Simulation summary

[r2SCAN] ZnTlGaSe2Te2 [C2]: orientationally averaged effective hole mass (harmonic average) = 0.227 m_0, shear modulus (VRH average) = 18.50 GPa, modulus of elasticity (Hill average) = 46.78 GPa, VRH Poisson's ratio = 0.264, polycrystalline longitudinal sound velocity = 3.106 km/s
[BLYP] Pb5Sn2Se7 [Immm], Immm order with 29% unlike pairs: calculated band gap = 0.29 eV